r²SCAN+rVV10 gives Ca3Sc2O7 (No. 139) a volume of 13.4 Å³ per atom.
r²SCAN+SOC predicts that MgHf2C (No. 166) has a volume of 18.0 Å³ per atom.